Within GGA-PBEsol, eta-Ti3N2 [R-3m] is found to have a ΔHf of -1.65 eV/atom. Within r²SCAN+SOC, trigonal MgRh2ZnGa2 [P-3m1] is found to have an electronic DOS in a window of about ±0.2 eV centered on the Fermi energy of 0.373 states/eV per atom. YLiS2 [P2/m] was studied in PET-OMAD-S (machine-learned potential), where its minimum optical phonon frequency ω_min at the Γ point (imaginary modes negative) equals 93.08 cm^-1. Within r²SCAN, Ca3InAsO3 [P63/mmc] is found to have a harmonic mean of the directional hole effective masses of 0.549 m0. Within rVV10, ReSSe [C2/m] is found to have an electronic DOS in a window of about ±0.2 eV centered on the Fermi energy of 0.794 states/eV per atom, a Voigt–Reuss–Hill shear modulus of 29.54 GPa, a Young's modulus (Voigt–Reuss–Hill average) of 73.83 GPa and a Poisson's ratio νH in the Hill approximation of 0.250. monoclinic AgZn2AlSeS3 [Cm] was studied in r²SCAN, where its cell volume per atom equals 21.1 Å³/atom. Within PBEsol+D3(BJ), Ga6N2P3As [P3m1] (+3% biaxial strain in the (0001) plane) is found to have an electronic DOS in a window of about ±0.4 eV centered on the Fermi energy of 0.060 states/eV per atom, a strain energy Es of 18.49 meV per atom and an avg. in-plane stress (+ = tension) of 5.532 GPa. Within HSE06, tetragonal BeGaAlSe4 [I-4] is found to have a cell volume per atom of 22.5 Å³/atom.